1. Ta₃CN₂ (Pmm2), neutral V_Ta (site 3 of 4), 24-atom simulation cell, with respect to the elemental phases: DFT-r2SCAN defect formation energy 6.2 eV
2. Nb₃Al₅ (Pmmm), Ga_Al (site 1 of 4), substituted fraction x = 1/20: DFT-PBEsol density of states within about 0.4 eV of the Fermi level 0.523 states/eV per atom